First-principles data

LDA predicts that GeTi(0001) surface in P6₃/mmc, #194 (film thickness 10.1 Å) has a surface energy per unit area of 1.54 J m-2.